Calculated properties

the reaction HCl* + O* → OH* + Cl* on Si-terminated tetragonal MoSi2(112) by r2SCAN+rVV10//rev-vdW-DF2 (remark: not checked against measurements) -> reaction energy E_rxn, non-interacting separate adsorbates -1.89 eV
organosilicate glass (SiCOH) with CH3/Si = 1/3 (Si30C10O55H30 model), one Ne atom, energetically preferred site in one glass model, centered 2.94 Å from the nearest atom of the unperturbed network, closest approach Ne–H at 2.95 Å by rev-vdW-DF2 on r2SCAN+rVV10 geometries (remark: not checked against measurements; the glass is a bond-switching model) -> solution energy E_sol (gas-phase reference, negative = bound) -0.09 eV
Bi adatom on free-standing monolayer GaS by DFT-HSE06 (remark: the defect holds the carrier little better than the perfect sheet does; such values missed their lab check) -> (2+/1+) level relative to the valence band maximum -0.50 eV, (2+/1+) level's depth below the conduction band minimum 3.74 eV, defect level ε(+2/+1) with respect to the vacuum level -7.28 eV
gaseous SnMe3(NHMe)⁻, doublet, anion of: trimethyl(methylamido)tin by ωB97X-D3(BJ) (remark: the ion is at best metastable) -> largest carbon–tin–nitrogen bond angle 167 degrees
bare Ge(100) in the p(2×2) buckled-dimer reconstruction, Hf atom (in Cl3Hf; bonded to 3 Cl, and to 2 Ge of the surface) of the adsorbed product of the step HfCl4 → HfCl3* + Cl*, adsorbed at a surface density of 0.78 × 10¹⁴ per cm² by r2SCAN on r2SCAN+rVV10 geometries (remark: the product may have lower forms) -> Hf Bader charge (ground state) 2.08 e
fluorinated (110) surface of rutile SnO2, with initial terminal and bridging F coverages of 4.7 and 4.7 nm⁻², respectively, after substituting 2 F for each of 4.7 O per nm², removal of one surface atom as SnF4(g), surface area of 1.29 nm² per cell by r2SCAN+rVV10 (remark: not checked against measurements; a rebuilt layer, which a real surface needn't reach; an upper bound; sensitive to the slab's thickness) -> energy cost of removal at the easiest site found, with any ligands abstracted from the surface 1.77 eV
gaseous TiCpBr2, name: dibromo(cyclopentadienyl)titanium by ωB97M-V//ωB97X-D3(BJ) -> energy change on structural relaxation of the cation after vertical ionization -0.13 eV, negative-ion energy change on relaxing from the neutral's geometry -0.32 eV
polar orthorhombic (Pca21) HfO2 with Sc on 6.25% of the cation sites and F on 3.12% of the anion sites, stress-free, one quasi-random Hf30Sc2O62F2 cell, uniform polarization reversal through the tetragonal structure by DFT (LDA) (remark: not checked against measurements) -> energy barrier for polarization reversal 79.6 meV per formula unit, end-point energy difference of the switching path (final minus initial) at fixed dopant arrangement 6.6 meV per formula unit, spontaneous polarisation along c, taken as half the switched charge 54.0 μC/cm2
gas-phase reaction MoCl5 + SiH(OSiH3)3 → Mo(Si(OSiH3)3)Cl4 + HCl, second reactant: a molecular model of a hydride; surface modeled: silica by ωB97X-D3(BJ) (remark: the new group bends back onto the metal, which a surface may not allow) -> entropy change of the reaction at 298 K and 1 bar -51.2 J/(mol K), ΔZPE of reaction -3.4 kJ mol⁻¹
AlCl3 on the fully Si–H terminated Si(110) surface, 0.80 intact molecules per nm² by HSE06-D3//r2SCAN+rVV10 (remark: not checked against measurements) -> E(adsorbate/surface) − E(surface) − ½E(Al2Cl6) -0.09 eV
dissociative splitting of N2(ads) to 2 N(ads) over Al-terminated RuAl (100) by harmonic transition-state theory on r2SCAN+rVV10//rev-vdW-DF2 (remark: the same calculation in rev-vdW-DF2 missed its lab check on barriers) -> log10 kf(200 °C) in s⁻¹ 2.0, log10 kf(300 °C) in s⁻¹ 4.0, log10 kf(400 °C) in s⁻¹ 5.4, 300 °C reverse rate constant per site at unit coverages, log10(k/s⁻¹) -0.2, common logarithm of the reaction probability per molecule striking the surface from the gas at 300 °C -7.1
amorphous In-Ga-O with In:Ga = 1:2, Ga atom (neighbours O at 1.88, 1.94, 2.11 and 2.12 Å; nearest metal Ga at 2.87 Å; 1.88 Å from the defect) with the most spin in its sphere at an O vacancy (charge +1; the missing O was bonded to 2 In and 1 Ga; nearest metals Ga at 1.9 Å, In at 2.7 Å, Ga at 3.0 Å, Ga at 3.2 Å and In at 3.2 Å) by HSE06 on r2SCAN geometries (remark: not checked against measurements; a learned potential made the glass; it may ionize in a larger cell; this method's Ga and In couplings were 30 to 70% too small in two measured radicals; the isotropic part lacks core polarization; this form is never the stable one in HSE06) -> isotropic hyperfine parameter for ⁶⁹Ga 4036 MHz, smallest-magnitude ⁶⁹Ga A-tensor principal value 3963 MHz, intermediate-magnitude principal value of the ⁶⁹Ga hyperfine tensor 3968 MHz, principal value of A(⁶⁹Ga) with the largest magnitude 4178 MHz
single Cd atom on freestanding pristine monolayer 1T-SnS2, relaxed adsorption geometry by r2SCAN+rVV10 (remark: this method missed its lab check) -> magnitude of z relative to the sheet midplane 3.13 Å
tetragonal polymorph of Hf0.5Zr0.5O2 (P42/nmc) with germanium replacing 6.25% of the host cations, epitaxially strained to the (111) plane of the polar phase at +2% biaxial strain, in its own lowest-energy orientation, single Hf15Zr15Ge2O64 SQS by DFT-PBEsol (remark: not checked against measurements; the tetragonal cell is distorted, and is tetragonal only on average) -> ε∞ (mean) 5.25
reaction Mo((CH3)3CN)2(N(CH3)2)* → Mo((CH3)3CN)2* + N(CH3)2* on Mo(110) by r2SCAN+rVV10//rev-vdW-DF2 (remark: this method puts whole depositions too far uphill; a ligand is bound by another atom than usual) -> reaction energy E_rxn, non-interacting separate adsorbates -0.92 eV
C2H5⁻ formation by electron attachment to gas-phase C2H5Cl with loss of a neutral chlorine atom, parent molecule: chloroethane by ωB97M-V//ωB97X-D3(BJ) (remark: not checked against measurements) -> thermochemical onset at 0 K 3.85 eV